Computed values

| crystal | symmetry | case | theory | remark | formation energy [eV] |
|---|---|---|---|---|---|
| Li₂SnF₆ | No. 136 | neutral Li_Sn, 36-atom cell, from the pure elements | SevenNet-l3i5 (machine-learned potential) | doubtful | 8.4 |
| ordered Mg₇In₀.₅Ga₀.₅ | No. 123 | neutral Nᵢ, 64-atom cell, from the pure elements | optB86b-vdW | doubtful: it includes the strain energy of another functional's geometry | -1.7 |
| ordered Sn₀.₅Ge₂.₅C | No. 1 | neutral Ge_C (next to 4 Ge), 32-atom cell, from the pure elements | SevenNet-l3i5 (machine-learned potential) | doubtful: it relaxed to a cell whose proportions differ from the given one's by over 8% | -1.0 |
| NbMnRh₆ | No. 123 | neutral V_Mn, 32-atom cell, from the pure elements | r²SCAN | - | 2.9 |
| CdHg₃Zn₂S₆ | No. 8 | neutral Cd_Zn (site 1 of 2), 36-atom cell, from the pure elements | SevenNet-0+D3(BJ) (machine-learned potential) | - | 0.2 |
| MgInBi | F-43m | neutral In vacancy, 24-atom cell, from the pure elements | MACE-MPA-0+D3(BJ) (machine-learned potential) | - | -0.2 |
| RbAg₃Se₂ | No. 12 | neutral Ag_Se (site 1 of 2), 36-atom cell, from the pure elements | PET-OMAD-S+D3(BJ) (machine-learned potential) | - | 2.1 |
| HfTi3Ni4Si4 | P-43m | neutral Ti vacancy, 24-atom cell, from the pure elements | MACE-MPA-0 (machine-learned potential) | - | 3.3 |
| In2AlSb3 | Pmmn | neutral F interstitial, 24-atom cell, from the pure elements | BLYP | doubtful: it includes the strain energy of another functional's geometry | -3.0 |
| HfZr₃Ti₄N₄ | No. 6 | neutral Zrᵢ, 24-atom cell, from the pure elements | WC | doubtful: it includes the strain energy of another functional's geometry | 4.3 |
| NbGeTe₄ | - | neutral V_Te (next to 2 Nb and 3 Te) in a sheet, 36-atom cell, from the pure elements | HSE06 | doubtful: it includes the strain energy of another functional's geometry | 0.1 |
| Nb4Rh | R-3m | neutral Rh vacancy, 35-atom cell, Nb-rich | r²SCAN | - | 3.0 |
| Mn2CoPtNi2Al2 | P-4m2 | neutral Mn-on-Co antisite, 32-atom cell, from the pure elements | MACE-MPA-0 (machine-learned potential) | - | 0.7 |
| La2Zn5Al3 | P-4m2 | neutral Al vacancy (5-fold site), 30-atom cell, from the pure elements | PBEsol | - | 1.3 |
| Hf₅NbRu₆ | No. 71 | neutral V_Ru (next to 6 Hf and 2 Nb), 24-atom cell, from the pure elements | r2SCAN-L | doubtful: it includes the strain energy of another functional's geometry | 1.9 |
| SrCuMnSe₃ | No. 11 | neutral V_Sr, 24-atom cell, from the pure elements | PET-OMat-S (machine-learned potential) | - | 3.7 |